{"compound": "Zr2Sn", "space_group": "P63/mmc", "method": "MS2", "remark": "doubtful", "density of states N(E) averaged over approximately EF ± 0.2 eV [states/eV per atom]": 0.361}
{"compound": "Mo2Co5Rh", "space_group": "Amm2", "system": "+3% (010) biaxial strain, out-of-plane dimension fixed", "method": "DFT-PBEsol", "density of states N(E) averaged over approximately EF ± 0.2 eV [states/eV per atom]": 0.790, "electron spin polarization in an energy window around EF [%]": -4.29, "maximum local spin moment [μ_B]": 0.586, "strain energy Es [meV atom⁻¹]": 40.42, "average in-plane stress (tensile positive) [GPa]": 17.40}
{"compound": "Pb2ZnNSb", "space_group": "P21/m", "method": "MGGAC", "remark": "doubtful", "density of states N(E) averaged over approximately EF ± 0.2 eV [states/eV per atom]": 0.291}
{"compound": "CdAuSb", "space_group": "P63mc", "method": "OFR2", "density of states N(E) averaged over approximately EF ± 0.2 eV [states/eV per atom]": 0.347}
{"compound": "Hf3Ga2", "space_group": "P4/mbm", "method": "WC", "density of states N(E) averaged over approximately EF ± 0.2 eV [states/eV per atom]": 1.045}
{"compound": "FeCo4Pt", "space_group": "P6/mmm", "system": "shear strain of +3% between the [0001] and [11-20] directions", "method": "DFT-PBEsol", "density of states N(E) averaged over approximately EF ± 0.2 eV [states/eV per atom]": 0.800, "electron spin polarization in an energy window around EF [%]": -65.44, "maximum local spin moment [μ_B]": 2.677, "strain energy Es [meV atom⁻¹]": 1.728, "shearing stress [GPa]": 1.613}
{"compound": "Sc2Se", "space_group": "P63mc", "system": "on the lattice of Sc2S", "method": "DFT-r2SCAN", "density of states N(E) averaged over approximately EF ± 0.2 eV [states/eV per atom]": 0.906}
{"compound": "NbPt3", "space_group": "I4/mmm", "system": "-1.2% biaxial strain in the (001) plane", "method": "DFT (LDA)", "remark": "doubtful: the average over energy may be far from the value at the Fermi level itself, and can even change the other way", "density of states N(E) averaged over approximately EF ± 0.2 eV [states/eV per atom]": 0.533}